| Formula | System | Functional | Remark | Result |
|---|---|---|---|---|
| amorphous SiO<sub>2</sub> surface with a coverage of 4.1 OH/nm² | etch step (*O)3SiF + HBr(g) → (*O)2SiBrF + *OH (HBr breaking the Si-O back bond), Si site with initial bond lengths Si-F 1.58 Å and Si-O 1.60, 1.61, 1.63 Å, breaking the 1.63 Å bond, 1.45 nm² cell | r²SCAN+rVV10 | one patch of a glass that a learned potential made; one site of one small amorphous model; the reference surface relaxed to a lower form; the surface is metastable, as it has a lower form | change in the cell's outward dipole (with the products adsorbed, from the surface before the step) 0.01 e Å |
| (111) surface of silicon with every outermost atom terminated by a single hydrogen atom | etch step (*Si)3Si(CH3) + H2O(g) → (*Si)2Si(CH3)(OH) + *SiH (H2O breaking the Si-Si back bond), 1.15 nm² slab model | r²SCAN+rVV10 | - | change in the cell's outward dipole (at the transition state, from the surface before the step) 0.26 e Å; Hirshfeld charge of the reacting O atom (at the transition state) -0.14 e; Hirshfeld charge of the reacting H atom (at the transition state) 0.07 e; change in the cell's outward dipole (with the products adsorbed, from the surface before the step) 0.17 e Å |
| amorphous InGaZnO<sub>4</sub> surface with 6.9 OH groups per square nanometer | reaction O-H* + W(NtBu)2(NMe2)2 → O-W(NtBu)2(NMe2)* + HNMe2 (first ligand exchange), lateral cell size 1.16 nm² | r²SCAN+rVV10 | crowded by its periodic images; one patch of a glass that a learned potential made | change in the cell's outward dipole (at the transition state, from the surface before the step) 0.16 e Å |
| Ge(111), with one H on each top Ge atom | etch step (*Ge)SiHF2 → *GeH + SiF2(g) (SiF2 leaving), 1.25 nm² cell | r²SCAN+rVV10 | - | change in the cell's outward dipole (at the transition state, from the surface before the step) -0.21 e Å; Hirshfeld charge of the reacting Ge atom (at the transition state) 0.08 e; Hirshfeld charge of the reacting Si atom (at the transition state) 0.31 e; Hirshfeld charge of the reacting H atom (at the transition state) -0.08 e; change in the cell's outward dipole (after the step, with any gaseous product gone, from the surface before the step) 0.14 e Å |
| NH<sub>2</sub>/NH-terminated β-Si<sub>3</sub>N<sub>4</sub>(0001) (6.0 NH<sub>2</sub>/nm², 6.0 NH/nm²) | etch step (*N)2(*NH)Zr(NH2) + HF(g) + H2O(g) → (*N)2(*NH)ZrF + H2O(g) + NH3(g) (HF replacing NH2, with H2O as the proton's relay; Zr in place of the reacting Si atom; the site also has a dative bond to *NH), 1.50 nm² slab model | r²SCAN+rVV10 | - | change in the cell's outward dipole (after the step, with any gaseous product gone, from the surface before the step) -0.22 e Å |
| Si<sub>0.5</sub>Ge<sub>0.5</sub>(100)-(2×1):H (one H per dimer atom) | etch step (*Ge)(*Si)Ge(OH)2 + H2O(g) → (*Si)Ge(OH)3 + *GeH (H2O breaking the Ge-Ge back bond; once the site has reacted with 1 H2O), at the Ge whose 2.44 Å bond ruptures, initially bound to O at 1.79 and 1.80 Å, Si at 2.40 Å and Ge at 2.44 Å, lateral cell area 1.22 nm² | r²SCAN+rVV10 | one random arrangement of the alloy | change in the cell's outward dipole (at the transition state, from the surface before the step) -0.11 e Å; Hirshfeld charge of the reacting O atom (at the transition state) -0.18 e; Hirshfeld charge of the reacting H atom (at the transition state) 0.03 e; change in the cell's outward dipole (with the products adsorbed, from the surface before the step) -0.10 e Å |
| monoclinic ZrO<sub>2</sub>(-111) hydroxylated with 2.3 terminal and 2.3 bridging OH plus 2.3 H<sub>2</sub>O per nm² | etch step *Zr + *OH + HI(g) → *Zr-I + H2O(g) (HI turning OH into H2O), 1.33 nm² slab model | r²SCAN+rVV10 | - | change in the cell's outward dipole (after the step, with any gaseous product gone, from the surface before the step) -0.31 e Å |
| (10-10) face of AlN with no preadsorbed species | etch step *AlCl + Cl2(g) → *AlCl-Cl + Cl (on 1 Al), where Cl is shared with Al (Cl2 splitting its Cl-Cl bond; once the site has reacted with 1 Cl2), 0.93 nm² slab model | r²SCAN+rVV10 | the product is barely a minimum | change in the cell's outward dipole (with the products adsorbed, from the surface before the step) -0.24 e Å |
| (110) face of In<sub>0.5</sub>Ga<sub>0.5</sub>As with no preadsorbed species | etch step *Ga + *AsH2 + HBr(g) → *Ga-Br + AsH3(g) (HBr turning AsH2 into AsH3, with its Br going to Ga; once the site has reacted with 2 HBr), 1.46 nm² slab model | r²SCAN+rVV10 | the alloy is an ordered stand-in | change in the cell's outward dipole (at the transition state, from the surface before the step) -0.07 e Å; change in the cell's outward dipole (after the step, with any gaseous product gone, from the surface before the step) -0.21 e Å |
| (10-10) face of GaN with no preadsorbed species | etch step CF3I(g) → CF3 (on 1 Ga) + I (on 1 Ga), where the CF3 is held only through its F, with no bond from its C to the surface (CF3I breaking its C-I bond), 0.99 nm² slab model | r²SCAN+rVV10 | a far lower form of the product probably exists | change in the cell's outward dipole (with the products adsorbed, from the surface before the step) -0.19 e Å |
| fluorinated anatase TiO2(101), with 5.2 terminal F and 5.2 bridging F per nm² | etch step *TiF2 + HCl(g) → *TiF2-Cl + H (on 1 O) (HCl splitting its H-Cl bond), 1.16 nm² cell | r²SCAN+rVV10 | - | change in the cell's outward dipole (with the products adsorbed, from the surface before the step) -0.01 e Å |
| bare InAs(110) | etch step ClF3(g) → ClF2 (on 1 As and 1 In) + F (on 1 In) (ClF3 breaking its Cl-F bond), 1.57 nm² cell | r²SCAN+rVV10 | - | change in the cell's outward dipole (with the products adsorbed, from the surface before the step) -0.35 e Å |
| clean AlAs(001) with a c(4×4)β surface reconstruction | reaction Si2H6(g) → SiH3* + SiH3* (dissociative adsorption) at the two atoms of one dimer (bare As and bare As), block-centre dimer, cell 1.28 nm² | r²SCAN+rVV10 | - | change in the cell's outward dipole (at the transition state, from the surface before the step) 0.00 e Å |
| amorphous Si2N2O with 1.7 NH2, 3.4 OH and 3.4 NH per nm² | etch step (*NH)2(*O)SiF + HF(g) → (*NH)2SiF2 + *OH (HF breaking the Si-O back bond, with a neighbouring group of the surface as the proton's relay), at the Si that starts bonded to F at 1.59, O at 1.64, N at 1.69 and N at 1.71 Å, whose 1.64 Å bond breaks, 1.18 nm² cell | r²SCAN+rVV10 | its edge-sharing tetrahedra may be unusually reactive; one patch of a glass that a learned potential made; one site of one small amorphous model; the surface is metastable, as it has a lower form | change in the cell's outward dipole (with the products adsorbed, from the surface before the step) -0.25 e Å |